At the DFT-LDA level, ZnAl [Pmma, #51] (remark: doubtful: it includes the strain energy of another functional's geometry) shows a mixing energy relative to Al and Zn in the P63/mmc structure of 64.37 meV per atom.